Task: estimate the r2SCAN ΔSCF on r2SCAN+rVV10 geometries result for a surface Al atom (bonded to F and 4 O, and to O of the adsorbate; 1.7 Å below the adsorbate-free surface's top heavy atom) beside intact adsorbed H2O on amorphous Al2O3 surface at a coverage of 7.2 F atoms per nm² (adsorbate coverage of 0.90 per nm²) (remark: its lab check passed, but had no case like this; one small patch, and a learned potential made the glass; the surface is metastable, as it has a lower form; a bond of the surface opens).
Answer: Al 2p3/2 relative binding energy (substrate line set to zero) 0.75 eV, Al 2p3/2 XPS shift due to initial-state effects, measured from the substrate's own peak 0.49 eV and final-state (screening) contribution to the Al 2p3/2 binding energy shift from the substrate line 0.26 eV

Task: estimate the PBEsol ΔSCF on r2SCAN+rVV10 geometries result for an Al atom (in C4H10Al; bonded to 2 C, and to 4 Mo of the surface) of reacted AlEt3 (split into C4H10Al (on Mo) and C2H5 (on Mo)) on clean Mo(110) (adsorbate coverage of 0.89 per nm²) (remark: not checked against measurements; other products may be lower).
Answer: core-level Al 2p3/2 binding-energy shift (relative to Al bonded to 3 C in gaseous AlEt3, after adding the adsorbate-free surface's work function) -1.94 eV

Q: What does RPBE ΔSCF on r2SCAN+rVV10 geometries give for a surface Al atom (bonded to 6 Ni and 4 Al, and to As of the adsorbate; level with the adsorbate-free surface's top heavy atom; one of 2 alike) beside reacted AsH3 (split into AsH (on Al and Ni) and 2 × H (on Ni)) on clean NiAl(110) (adsorbate coverage of 1.08 per nm²) (remark: its lab check passed, but had no case like this; other products may be lower)?
A: The Al 2p3/2 relative binding energy (substrate line set to zero) is 0.25 eV.

Q: What does r2SCAN ΔSCF on r2SCAN+rVV10 geometries give for a surface Al atom (bonded to 6 Ru and 3 Al, and to O of the adsorbate; 0.1 Å above the adsorbate-free surface's top heavy atom) beside reacted MoOCl4 (split into Cl3MoO (on Al and Ru) and Cl (on Al and Ru)) on clean RuAl(110) (adsorbate coverage of 1.00 per nm²) (remark: its lab check passed, but had no case like this; other products may be lower)?
A: The Al 2p3/2 relative binding energy (substrate line set to zero) is 0.57 eV, the Al 2p3/2 XPS shift due to initial-state effects, measured from the substrate's own peak is 0.59 eV and the final-state (screening) contribution to the Al 2p3/2 binding energy shift from the substrate line is -0.02 eV.